Simulation summary

transition-state theory on r²SCAN+rVV10 run on a single In adatom on Pt(111) (remark: this method missed its lab check on barriers; the program warned about an electronic state) finished: single-path hopping rate in the most favorable direction at 25 °C = 2.2e+10 s⁻¹, single-path hopping rate in the most favorable direction at 100 °C = 5.1e+10 s⁻¹
harmonic transition-state theory on optB88-vdW//rev-vdW-DF2 run on dissociation of Ir(acac)2* into Ir(acac)* and acac* on the Ir(100) surface, acac: acetylacetonate (remark: the same calculation in rev-vdW-DF2 missed its lab check on barriers; the barrier may be far too high, as the path may not begin at the reactant's lowest pose) finished: log10 k_fwd (s⁻¹) at 200 °C = 4.7, log10 k_fwd (s⁻¹) at 300 °C = 6.1, log10 k_fwd (s⁻¹) at 400 °C = 7.1, log10 of the reverse rate constant in s⁻¹ at 300 °C, per site at unit coverages = 4.3